ωB97M-V//ωB97X-D3(BJ) run on gaseous SiCpH, name: (cyclopentadienyl)hydridosilicon finished: change in cation energy upon geometry optimization from the neutral structure = -0.99 eV, anion relaxation energy, E(rearranged minimum) − E(neutral geometry) = -0.30 eV
r2SCAN+rVV10 run on M-phase (P21/c) Hf0.5Zr0.5O2 (111) film with 5 layers of metal ions and vacuum on both sides, Hf and Zr in alternate planes, 1×2 cell, bare (remark: not checked against measurements) finished: average bond length d_avg in cation layer 1 from the surface (mean of both sides of the slab) = 2.107 Å, average bond length d_avg in cation layer 2 from the surface (mean of both sides of the slab) = 2.130 Å, average bond length d_avg in cation layer 3 from the surface (mean of both sides of the slab) = 2.131 Å
rev-vdW-DF2 run on the reaction 3 MoO2I2(g) + SiH(CH3)3(g) → Mo(s) + 2 MoOI3(g) + SiO(g) + 3 CO(g) + 5 H2(g) (remark: this method missed its lab check, putting depositions too far uphill) finished: ZPE-uncorrected reaction energy (electronic energies only) = 9.12 eV, free energy change of the reaction at 200 °C, 1 bar of each gas = 3.61 eV, free energy change of the reaction at 300 °C, 1 bar of each gas = 2.67 eV, free energy change of the reaction at 400 °C, 1 bar of each gas = 1.72 eV
HSE06 run on monoclinic hafnium dioxide [P21/c], Li(i), charge 0, spin 1/2, about C1 symmetry, nucleus: Hf with 7 O at 2.05 to 2.26 Å, 5.62 Å from the atom with the most spin (remark: hardly checked against measurements for such a metal; this charge is never the stable one; the orbital term is left out, and may be large; the isotropic part lacks core polarization) finished: isotropic component of the ¹⁷⁷Hf hyperfine tensor = 17.0 MHz, dipolar ¹⁷⁷Hf hyperfine coupling constant T (A∥ = a_iso + 2T) = -0.42 MHz
optB88-vdW on rev-vdW-DF2 geometries run on α-cristobalite SiO2(101) (4.9 single silanols/nm²), ordered monolayer of the silanetriol C11H26O4Si (O-H* + R-Si(OH)3 → O-Si(OH)2R* + H2O, R = 11-hydroxyundecyl) (remark: this kind of calculation missed its lab check; the silanes aren't cross-linked) finished: preferred areal density based on per-molecule energy (2.45 versus 4.9) = 4.90 molecules/nm²
rev-vdW-DF2 run on HCHO adsorbate on the Al/Sc-terminated Al3Sc(111) facet finished: shortest interfacial C–Al bond, adsorbate C to surface Al = 2.14 Å, shortest interfacial C–Sc bond, adsorbate C to surface Sc = 2.40 Å, shortest interfacial O–Al bond, adsorbate O to surface Al = 1.86 Å, shortest interfacial O–Sc bond, adsorbate O to surface Sc = 2.12 Å, r_max(C–H), adsorbate-internal bonds = 1.11 Å, internal C-O bond length of the adsorbate = 1.46 Å
r2SCAN-D4//ωB97X-D3(BJ) run on gas-phase dissociative electron attachment e⁻ + TeCl(OiPr) → Te(OiPr) + Cl⁻ (remark: not checked against measurements) finished: minimum energy thermochemically required for the reaction at 0 K = -0.82 eV
r2SCAN run on amorphous indium gallium zinc oxide with an atomic ratio of In:Ga:Zn = 3:1:1, O atom (bonded to 3 In; 3.46 Å from the defect) at interstitial H (charge +1; as a hydroxyl; nearest metals Zn at 2.5 Å, In at 2.7 Å, Zn at 2.7 Å, In at 2.8 Å and Zn at 2.8 Å) (remark: such values missed their lab check; a learned potential made the glass) finished: ¹⁷O C_Q = 4.57 MHz, asymmetry parameter of the nuclear quadrupole interaction = 0.06
ωB97M-V without VV10//ωB97X-D3(BJ) run on gaseous TiF4(SMe2), name: (dimethyl sulfide)tetrafluorotitanium finished: permanent dipole moment (PDM) = 4.82 D
r2SCAN run on amorphous indium gallium zinc oxide with an atomic ratio of In:Ga:Zn = 1:3:2, O atom (neighbours Ga at 1.85 Å (which has 4 O), Ga at 1.86 Å (3 O), In at 2.15 Å (5 O); 3.1 Å from the defect) at an O vacancy holding one H (charge 0; as H on metal; the missing O was bonded to 3 Ga; nearest metals Ga at 1.7 Å, Ga at 2.0 Å, Ga at 2.1 Å, Ga at 3.4 Å and Ga at 3.6 Å) (remark: a learned potential made the glass; this form is never the stable one in HSE06) finished: s-orbital spin population in the atom's PAW sphere = 0.007 electrons, l = 1 projected spin population in the atom's PAW augmentation sphere = 0.110 electrons
r2SCAN run on an O vacancy near the interface of Al2O3 on Ge(001), 3.4 Å into the amorphous Al2O3 from interface 2, the lower (001) face of Ge against Al2O3, at a site bonded to 3 Al (remark: one site in one model; a nearby site is lower; a lower state of another sort isn't counted; includes a wider rearrangement of the stack; not converged with the cell's size; a lower structure may be missing; the same calculation in HSE06 missed its lab check) finished: disproportionation energy U_eff for 2 D^q → D^(q+1) + D^(q−1), q = +1 = -0.19 eV
r2SCAN run on Cu (copper) [Fm-3m], Ti(Cu), 108-site supercell finished: magnetic moment on the Ti atom = 0.00 μ_B
transition-state theory on rev-vdW-DF2//r2SCAN+rVV10 run on hydroxylated ZrO2(-111) in the monoclinic phase, with 4.5 bridging OH/nm², reaction [C6H5N]H* + HfCl4 → [C6H5N]HfCl3* + HCl at a full inhibitor layer of aniline (bound by aniline + OH* → C6H6N* + H2O; 2.3 per nm²), less one molecule per cell,, 1.33 nm² cell, gas at 10 Pa (remark: not checked against measurements; a higher saddle may lie on the way; from a constrained structure, not a true saddle; with estimated vibrations) finished: lg(r_net / s⁻¹) per site, competing pathways excluded, T = 150 °C = -4.3, lg(r_net / s⁻¹) per site, competing pathways excluded, T = 250 °C = -1.0, lg(r_net / s⁻¹) per site, competing pathways excluded, T = 350 °C = 1.3
r2SCAN+rVV10 run on amorphous InGaZnO4, reaction Zn-O + H2O → Zn-OH + H-O of one molecule with one Zn-O bond, at one 1.97 Å bond picked for a low transition state, with the attacked Zn bonded to 4 O, and the leaving O to 2 Zn and 2 In at angles of 84°, 113° and 166° to the bond, before the molecule comes (remark: a learned potential made the glass) finished: Bader effective charge of the Zn being attacked = 1.29 e, Bader charge of the leaving oxygen = -1.28 e
ωB97M-V/SMD//B3LYP-D4 with 12 explicit outer waters run on aqueous-phase deprotonation step [RuO(O2)(OH)2(H2O)] → [RuO(O2)(OH)3]⁻ + H⁺, ligand, in any protonation state: peroxide (remark: this method missed its lab check; the method's mean absolute error on like measurements is 1.6 log units; a ligand is largely a radical, so the oxidation state is only formal) finished: pKa (25 °C) = 8.7, standard Gibbs free energy change for the reaction at 25 °C = 49.7 kJ/mol
r2SCAN ΔSCF on r2SCAN+rVV10 geometries run on bare α-Al2O3(0001), surface O atom (bonded to 2 Al, and to Mo of the adsorbate; 0.1 Å below the adsorbate-free surface's top heavy atom) beside the adsorbed product of the step MoF6 → MoF5* + F*, coverage 0.73 per nm² (remark: its lab check passed, but had no case like this; the product may have lower forms) finished: O 1s BE shift from the substrate line (initial-state part only) = 2.26 eV
r2SCAN run on amorphous In2O3, O atom (of a hydroxyl; neighbours In at 2.31 Å (which has 6 O), In at 2.32 Å (6 O), In at 2.49 Å (6 O); H at 0.970 Å; 0.97 Å from the defect) at interstitial H (charge -1; as a hydroxyl; nearest metals In at 2.6 Å, In at 2.7 Å, In at 2.7 Å, In at 2.8 Å and In at 2.9 Å) (remark: such values missed their lab check; a learned potential made the glass; it may ionize in a larger cell; metals trap two of the electrons, and in HSE06 such forms are almost never as stable as charge +1) finished: ¹⁷O C_Q = -6.15 MHz, asymmetry parameter of the nuclear quadrupole interaction = 0.05
r2SCAN+rVV10 run on amorphous phase of HfAl2O5, reaction Hf-O + H2O → Hf-OH + H-O of one molecule with one Hf-O bond, at one 3.89 Å bond picked for a low transition state and for a low product, with the attacked Hf bonded to 6 O, and the leaving O to 1 Al and 2 Hf at angles of 64°, 67° and 134° to the bond (remark: a learned potential made the glass; other bonds change too; the molecule falls apart with next to no barrier; the attacked bond doesn't fully break; counted from a lower form of the glass) finished: zero-point energy correction to the reaction energy (relative to the free gas and the empty glass) = 0.12 eV
HSE06 run on free-standing 1T-HfS2 monolayer with I at the S site finished: favoured charge state q for EF in the middle of the gap = 1 e, upper limit of the stable charge-state range = 1 e, most negative stable charge state = 0.00 e
PBEsol on HSE06 geometries run on diamond cubic Si [Fd-3m], interstitial H next to interstitial O, charge 0, spin 1/2, about Cs symmetry, nucleus: Si with 4 Si at 2.34 to 2.36 Å, 5.67 Å from the atom with the most spin (remark: this charge is never the stable one; probably depends on the cell's size) finished: Voronoi spin population of the atom = 0.005 electrons
PBEsol on rescaled r2SCAN geometries run on RuSi (ruthenium monosilicide) [Pm-3m], free-standing (111) slab, 0.76 nm thick,, 9 atomic layers, both faces Si-terminated finished: electronic density of states at the Fermi energy, N(EF) = 0.424 states/(eV atom)
ωB97M-V/SMD//B3LYP-D4 with no outer waters and a literature proton hydration energy run on aqueous-phase deprotonation step [SnF2(H2O)] → [SnF2(OH)]⁻ + H⁺ (remark: this method missed its lab check; the method's mean absolute error on like measurements is 4.1 log units) finished: pKa (25 °C) = 4.1, standard Gibbs free energy change for the reaction at 25 °C = 23.2 kJ/mol
RPBE on rescaled r2SCAN geometries run on an extra H atom in amorphous Ti35Al15N50, mean over cells, without zero-point energy (remark: not checked against measurements; a learned potential made the glass) finished: solution energy per atom at the energetically most favourable site, relative to H2(g) = -0.40 eV
PBEsol ΔSCF on r2SCAN+rVV10 geometries run on Ru(0001)-p(2×2)-O (θ = 1/4, hcp sites), N atom (bonded to 2 C and Mo; N-C 1.45 to 1.46 Å, N-Mo 2.00 Å) of intact adsorbed Mo(NMe2)4, coverage 0.99 per nm² (remark: its lab check passed, but had no case like this; partly dissociated, with a bond stretched by over 18%) finished: EB(N 1s) (EF = 0, calibrated to one experimental line) = 398.05 eV